Calculated properties

BeNiAl4O8 (01-15) (R-3m, #166) was studied in r2SCAN+U, where its ionisation energy equals 6.04 eV.
Within r2SCAN meta-GGA, NdAg9Au17 (Imm2, #44) is found to have an incompressibility of 126 GPa.
Si41C39 (Cm, #8) was studied in r2SCAN meta-GGA, where its incompressibility equals 221 GPa.
Within RPBE, La3GaO (100) (Pm-3m, #221) (remark: on the La2O side of (100), with the saddle 0.96 eV below the gas) is found to have a dissociative adsorption barrier of gas-phase N2 (RPBE) of 0.00 eV.
Within r2SCAN meta-GGA, ZrMoGa4 (C2/m, #12) is found to have a magnetic moment per atom of 0.00 μB/atom.
Rh2InGa (210) (Fm-3m, #225) was studied in r2SCAN meta-GGA, where its surface energy γ equals 1.40 J/m².
Mg2CdTe3 (Cc, #9) was studied in r2SCAN+rVV10, where its theoretical density equals 4.46 g/cc, its decomposition energy (negative if stable) equals 2 meV/atom and its cohesive energy of the solid equals 2.94 eV atom⁻¹.
Within r2SCAN meta-GGA, Mo5P6 (P-6m2, #187) is found to have a magnetic moment per atom of 0.00 μB/atom.
Mg2RhBeB5 (101) (Pbam, #55) was studied in r2SCAN meta-GGA, where its surface energy γ equals 1.76 J/m².
Ni12Si (100) (Im-3, #204) was studied in r2SCAN meta-GGA, where its surface energy γ equals 2.19 J/m².
Ba2ScInSnO3 (101) (P4/nmm, #129) was studied in r2SCAN meta-GGA, where its WF equals 2.95 eV.
Li5Ba6Cu5CdGe4Si2S24 (P1, #1) was studied in r2SCAN meta-GGA, where its shear modulus equals 27 GPa and its elastic modulus (E) equals 68 GPa.
Within r2SCAN meta-GGA, KAcN2H2 (Cm) is found to have a heat of formation of -0.74 eV atom⁻¹.
Zr5Ti7O24 (Pc, #7) was studied in r2SCAN meta-GGA, where its magnetic moment per atom equals 0.00 μB/atom.
Within r2SCAN meta-GGA, YRu4Ge2 (110) (P42/mnm, #136) (remark: on the Ru side of (110), next to Ru) is found to have a r2SCAN N2(g) dissociative chemisorption barrier of 0.86 eV, a r2SCAN E_act for N2_ads dissociation of 1.80 eV, a DFT-r2SCAN transition-state energy for bond cleavage in N2 of 0.86 eV and a DFT-r2SCAN energy of side-by-side N2 dissociation products of -0.07 eV.
Within r2SCAN meta-GGA, the (100) surface of half-Heusler YPdSb (F-43m) is found to have an adsorption energy of the undissociated H2 molecule with the r²SCAN meta-GGA of -0.27 eV.